Calculated properties

We ran DFT-HSE06 on Ba2Pd6BAs (C2/m) and found that its density of states N(E) averaged over approximately EF ± 0.4 eV is 0.387 states/eV per atom. We ran HISS on a Te(Br) center (6-fold site) in RbLiBr₂ (#129) (1 in every 16 substituted) (remark: doubtful: the cell's symmetry or starting geometry may have kept it from a lower structure) and found that its calculated largest spacing between adjacent energy levels near the Fermi level is 3.643 eV and its calculated energy gap between occupied and unoccupied states is 0.000 eV. We ran PBEsol+SOC on famatinite-type Cu₃SbSe₄ and found that its density of states N(E) averaged over approximately EF ± 0.4 eV is 0.369 states/eV per atom. We ran DFT-PBEsol on a (010)-cut slab of Sc₂NiAs (~9 Å thick, indexed on the ordered crystal's axes, outermost Ni replaced by Au) and found that its density of states N(E) averaged over approximately EF ± 0.2 eV is 0.629 states/eV per atom, its spin polarisation near the Fermi level is 10.28 % and its maximum local spin moment is 0.225 μB. We ran r2SCAN+rVV10 on InPbClI2 (Cmcm) and found that its formation energy per atom is -1.00 eV/atom. When a (100)-oriented Cd₅S₃Se₂ surface (#44) (8.4 Å slab) is calculated with PBEsol+D3(BJ), the calculated band gap is 1.51 eV. When a (001)-oriented LaZn₂In surface (#51) (7.7 Å slab) is calculated with DFT (LDA) (remark: doubtful: it includes the strain energy of another functional's geometry), the specific surface energy is 0.80 J/m2. When a neutral Ni vacancy in Hf5NiSb3 (P63/mcm) (36-atom cell) is calculated with PBEsol+DMFT, the highest long-lived on-site d-electron moment in the paramagnetic (PM) phase is 0.044 μB and the maximum instantaneous local moment of a d shell is 1.055 μB. We ran r2SCAN+rVV10 on a (100)-oriented Ba₂CuGe₂O₇ surface (#113) (12.7 Å slab) and found that its maximum local spin moment is 0.682 μB. When a (112̄0)-oriented GePbC surface (#164) (5.8 Å slab) is calculated with DFT (LDA) (remark: doubtful: it includes the strain energy of another functional's geometry), the specific surface energy is 0.96 J/m2. When a (101̄0)-oriented Sc₃NiGa₃Ge₂ surface (#189) (17.2 Å slab) is calculated with DFT-PBEsol, the work function is 3.51 eV. We ran r2SCAN+SOC on a Scᵢ[0] center in Sc₅Pd₂As (#69) (32 atoms per supercell, pure elements as reference) (remark: doubtful: it includes the strain energy of another functional's geometry) and found that its E_form is 3.07 eV. We ran DFT-HSE06 on a v(V)[0] center (site 1 of 2) in HfTiV₂O₈ (#44) (calculated in a cell of 36 atoms) and found that its total magnetic moment per cell is 1 μB and its maximum local spin moment is 0.784 μB. When a (100)-oriented ZrRuAl surface (#63) (4.1 Å slab) is calculated with DFT-r2SCAN, the average nearest-neighbour interatomic distance is 2.464 Å, the film thickness measured between the outermost atomic centers is 2.365 Å and the min. internuclear distance is 2.440 Å. We ran DFT-PBEsol on an Inᵢ[0] center in ZrPdIn₅ (#123) (calculated in a cell of 28 atoms) and found that its density of states N(E) averaged over approximately EF ± 0.4 eV is 0.497 states/eV per atom. We ran BLYP on a (112̄0)-oriented ilmenite-type calcium metastannate surface (8.3 Å slab) and found that its EA is 3.61 eV.